DFT results

Within GGA-PBEsol, the band of the Si-O stretch of OH bonded to Si (mixed with the bend of OH bonded to Si; motion of the slab's own bonds; the higher in wavenumber of 2 such; one mode per cell) at the reacting site after the step O-SiMe3* + MoO2Cl2 → O-MoO2Cl* + SiMe3Cl (earlier: SiMe3(NMe2) binds at O-H and loses NMe2 as HNMe2) on α-cristobalite SiO₂(101) slab bearing 4.9 single silanols (≡Si-OH) per square nanometer of surface (1.6 nm² cell) (remark: such values missed their lab check in r2SCAN+rVV10; the product may have lower forms) is found to have a harmonic wavenumber of 971 cm-1.
The band of the bend of OH bonded to two Hf (the higher in wavenumber of 2 such; 3 modes per cell) at the reacting site before the step O-H* + TiCl4 → O-TiCl3* + HCl on hydroxylated (1̄11)-oriented monoclinic HfO₂ surface with 2.3 × 10¹⁴ terminal and 2.3 × 10¹⁴ bridging OH per cm² (1.3 nm² cell) was studied in rev-vdW-DF2 (remark: such values missed their lab check in r2SCAN+rVV10), where its harmonic wavenumber (intensity-weighted mean) equals 1073 cm-1.
The band of the N-H stretch of weakly hydrogen-bonded NH bonded to two Si (mixed with the antisymmetric N-H stretch of weakly hydrogen-bonded NH2 bonded to Hf and Si; one mode per cell) at the reacting site after the step N-H* + Hf(NMe2)4 → N-Hf(NMe2)3* + HNMe2 on β-Si3N4(0001) with 6.0 NH2 and 6.0 NH per nm² (1.5 nm² cell) was studied in GGA-PBEsol (remark: such values missed their lab check in r2SCAN+rVV10; the product may have lower forms), where its harmonic wavenumber equals 3411 cm-1.